Simulation summary

With DFT (r2SCAN), we obtain for scheelite-type silver perrhenate (001) (8.5 Å film) an ionization energy of 7.36 eV.
Calculations on monoclinic Be₂BrCl₃ (Cm) with rev-vdW-DF2 yield a formation energy of -1.49 eV per atom.
With PET-MAD-S 1.6 (machine-learned potential), we obtain for tetragonal Cd₂TeS (P4̄m2) a volume of 30.0 Å³ per atom.
With DFT-PBE, we obtain for monoclinic HfSnO₄ (010) (P2₁/c) (4.8 Å film) an ionization energy of 7.57 eV.
With vdW-DF2, we obtain for triclinic Na₆AsPS₄Se₄ (P1) a volume of 25.4 Å³ per atom.
Calculations on hexagonal CaEu (P6̄m2) with MACE-MPA-0 (machine-learned potential) yield an elastic constant C44 of 7.52 GPa, a Poisson's ratio (Hill average) of 0.236, a longitudinal speed of sound in a polycrystal of 2.755 km/s, a transverse speed of sound in a polycrystal of 1.619 km/s and an elastic Debye temperature of 152.7 K.
Calculations on monoclinic Mg₂ZnCd₂O₅ (Cm) with MACE-MPA-0 (machine-learned potential) yield a formation energy of -1.86 eV per atom.
With PBE+D3(BJ), we obtain for a 2D form of monoclinic W₂S₃Se (Cm) (2 layers) (remark: doubtful) an electron affinity of 3.52 eV.